Computed values

Compound, Symmetry, Case, Functional, Result
Zr2CoNiSb2, I-42d, -, LDA, DOS within ~0.4 eV of EF 0.486 states/eV per atom
YMn2Al2C, P4/mmm, "neutral Al vacancy, 24-atom cell", PBEsol, DOS within ~0.4 eV of EF 0.632 states/eV per atom; spin polarisation near the Fermi level -18.89 %; total spin moment per cell 8.71 μB; maximum site-projected spin moment 1.243 μB
HfPtNiZn, F-43m, "neutral Zn-on-Pt antisite, 32-atom cell", HSE06, DOS within ~0.4 eV of EF 0.429 states/eV per atom
RaCoTeO6, P312, "Ne_i^× center, supercell of 27 atoms", PBEsol, DOS within ~0.4 eV of EF 0.388 states/eV per atom; spin polarisation near the Fermi level -80.66 %; total spin moment per cell 3.001 μB; maximum site-projected spin moment 0.710 μB
TiRh3, P6_3/mmc, -, HSE06, DOS within ~0.4 eV of EF 0.598 states/eV per atom
La5YSb6, C2/m, -, vdW-DF3-opt2, DOS within ~0.4 eV of EF 0.187 states/eV per atom
A15 niobium-germanium, Pm-3n, "Ni_Ge center, 1/8 substitution", r2SCAN, DOS within ~0.4 eV of EF 1.032 states/eV per atom
ZrCu9Zn2, C2/m, "Zr_Zn^× center, supercell of 36 atoms", r2SCAN, DOS within ~0.4 eV of EF 0.451 states/eV per atom